Simulation summary

- 2H-SiC (space group P6₃mc), started as wurtzite: PET-OMat-S (machine-learned potential) (remark: doubtful: it includes the strain energy of another functional's geometry) structural energy difference relative to the P3m1 form -775.7 meV/atom